Simulation summary

Compound & Case & Functional & Remark & Fermi level, counted upwards from the conduction band minimum, at which the ion takes two electrons and parts into a neutral O vacancy and a distant ion (charge +1) [eV] \\
\hline
Cl on O's site in amorphous InGaZnO4 & at an O site originally bonded to Ga at 1.82 Å, Zn at 2.01 Å, In at 2.11 Å & HISS & a learned potential made the glass; not checked against measurements; one site in one model & 0.07 \\